{"formula": "a-SiO2 (4.1 OH/nm²)", "case": "dicarbonyl(methylcyclopentadienyl)(nitrosyl)molybdenum adsorbed on a full inhibitor layer of acetic acid (bound by AcOH + OH* → C2H3O2* + H2O; 3.4 per nm²), surface cell area 1.45 nm², p = 10 Pa", "xc": "transition-state theory on HSE06-D3(BJ)//r2SCAN+rVV10", "remark": "not checked against measurements; one patch of a glass that a learned potential made; the slab has a lower form; with estimated vibrations", "log10 θ_mol,eq (fractional, non-reactive) at 250 °C": -7.5}
{"formula": "a-HfO2 (6.7 OH/nm²)", "case": "reaction O-H* + ZnEt2 → O-ZnEt* + C2H6 (ZnEt2 = diethylzinc) at a full inhibitor layer of butanethiol (bound by BuSH + OH* → C4H9S* + H2O; 3.3 per nm²), less one molecule per cell,, surface cell area 1.19 nm², p = 10 Pa", "xc": "transition-state theory on r2SCAN+rVV10", "remark": "not checked against measurements; one patch of a glass that a learned potential made; with estimated vibrations", "Arrhenius activation energy at 250 °C, relative to the adsorbed state [eV]": 0.46, "log10 A (s⁻¹), reaction from the adsorbed state, 250 °C": 12.1, "log10 of the forward rate constant from the adsorbed state (s⁻¹) at 250 °C": 7.7, "log10 of the rate constant of the reverse reaction in s⁻¹ at 250 °C": -4.5, "−k_B d ln k_des/d(1/T) of the gaseous product at 250 °C [eV]": 0.28, "log10 of the pre-exponential of the product desorption step in s⁻¹ at 250 °C": 14.6}
{"formula": "bare Cu(111)", "case": "reaction [C8H18O3P]* + Ru(tmm)(CO)3 → [C8H18O3P]Ru(tmm)(CO)2* + CO (Ru(tmm)(CO)3 = tricarbonyl(trimethylenemethane)ruthenium) at a full inhibitor layer of octylphosphonic acid (bound by OctPO3H2 → PC8H18O3* + ½ H2; 5.4 per nm²), 1.48 nm² cell, gas at 10 Pa", "xc": "transition-state theory on optB88-vdW//r2SCAN+rVV10", "remark": "not checked against measurements; an inhibitor lifts off the surface, over an unknown barrier; from a constrained structure, not a true saddle; with estimated vibrations", "log10 of the forward rate constant from the adsorbed state (s⁻¹) at 250 °C": -50.2}
{"formula": "bare TiN(100)", "case": "reaction [CH3O3S]* + Ru(tmm)(CO)3 → [CH3O3S]Ru(tmm)(CO)2* + CO (Ru(tmm)(CO)3 = tricarbonyl(trimethylenemethane)ruthenium) at a full inhibitor layer of methanesulfonic acid (bound by MeSO3H → CH3SO3* + ½ H2; 5.6 per nm²), less one molecule per cell,, 1.78 nm² cell, gas at 10 Pa", "xc": "transition-state theory on rev-vdW-DF2//r2SCAN+rVV10", "remark": "not checked against measurements; from a constrained structure, not a true saddle; its electronic state is in doubt; with estimated vibrations", "log10 of the net turnover frequency in s⁻¹ at 150 °C, neglecting competing reactions": -19.0, "log10 of the net turnover frequency in s⁻¹ at 250 °C, neglecting competing reactions": -15.8, "log10 of the net turnover frequency in s⁻¹ at 350 °C, neglecting competing reactions": -13.6}